DFT results

## intermetallic LaNb2Al4 (100) (I4/mmm, tetragonal), 14.0 Å thin film
PET-MAD-S 1.6 (machine-learned potential) results
E_surf: 1.70 J/m²

## BaITe (010) (Immm, orthorhombic), 9.7 Å thin film
HSE06 results
E_surf: 0.10 J/m²

## InAl3As4 (P3m1), (11-20) surface, 10.2 Å film
PBEsol results
E_surf: 0.63 J/m²

## kotulskite (PdTe) (P63/mmc), (10-10) surface, 3.6 Å film
PET-MAD-S 1.6 (machine-learned potential) results
E_surf: 0.35 J/m²

## B19 WIr (Pmma), (110) surface, 10.5 Å film
PBEsol results
E_surf: 3.69 J/m²

## intermetallic TiNi2Al5 (100) (I4/mmm, tetragonal), 9.8 Å thin film
MEAM (force field) results
E_surf: 1.48 J/m²

## intermetallic Ti3Rh (001) (Cmcm, orthorhombic), 17.5 Å thin film
PBEsol results
E_surf: 2.22 J/m²

## thallium cadmium indium bromide (TlCdInBr6) (P312, trigonal), (11-20)-oriented surface, 7.0 Å thin film
LDA results
remark: doubtful: it includes the strain energy of another functional's geometry
E_surf: 0.19 J/m²